Calculated properties

Experimentally, bulk HfO2 (phase not stated) has a smallest direct gap of 5.9 eV. At the LDA level, the (010) surface of hafnium oxide [No. 18] (7.7 Å film) shows a calculated smallest direct gap of 2.140 eV.
At the PBE level, the (10-10) surface of AlInO3 [P63/mmc] (11.3 Å film) shows a calculated smallest direct gap of 1.467 eV.
Experimentally, bulk InP (F-43m) has a band gap of 1.35 eV (300 K). At the HSE06@PBE level, the (110) surface of indium phosphide (6.2 Å film) shows a calculated smallest direct gap of 1.745 eV.
According to HSE06@PBE, the (100) surface of RbLiS [P4/nmm] (6.5 Å film) has a calculated smallest direct gap of 3.029 eV.